DFT results

WC run on Tl2YLaTe3S in Pm finished: formation energy from the elements = -1.2 eV per atom